DFT results

Within r2SCAN-D4/SMD//B3LYP-D4, the aqueous reaction with reactants HBr and Al(OH)2(PH2)(H2O) and products PH3 and AlBr(OH)2(H2O) (non-ionized species at 1 mol·L⁻¹ in pure water, solvent not modeled explicitly) (remark: checked against only a few measurements) is found to have a free-energy change ΔG from reactants to products at 25 °C of -128.1 kJ/mol.